Ir₂Ni in P3̄m1 / HSE / density of states within about 0.4 eV of the Fermi level: 0.530 states/eV per atom / spin polarisation near the Fermi level: 14.72 % / largest spin moment on one atom: 1.255 μB
Si4Ge3C in P-43m / AM05 / density of states within about 0.4 eV of the Fermi level: 0.123 states/eV per atom / energy of mixing from SiC and SiGe in the F-43m structure: 266.0 meV/atom
Y₂Fe₄Si₃Ge in Amm2 / GGA-PBEsol / density of states within about 0.4 eV of the Fermi level: 0.949 states/eV per atom / shear modulus (Hill average): 83.42 GPa / Young's modulus (Hill average): 211.4 GPa / highest zone-centre vibration of the computed cell: 432.3 cm⁻¹ / energy of mixing from YFe2Ge2 and YFe2Si2 in the I4/mmm structure: -1.082 meV/atom / Poisson's ratio (Hill average): 0.267
La₃Y₃In₂GaGe₃ in C2 / SCAN+rVV10 / density of states within about 0.4 eV of the Fermi level: 0.686 states/eV per atom
Sc3Ni in Immm / r²SCAN / density of states within about 0.4 eV of the Fermi level: 0.969 states/eV per atom
Hf₂MoIn in Cmmm / HSE03 / density of states within about 0.4 eV of the Fermi level: 0.436 states/eV per atom
SrCaNi₂C₂ in Fmmm / revTPSS / density of states within about 0.4 eV of the Fermi level: 0.445 states/eV per atom
Ga₅AlPN₅ in P3m1 / rev-vdW-DF2 / density of states within about 0.4 eV of the Fermi level: 0.054 states/eV per atom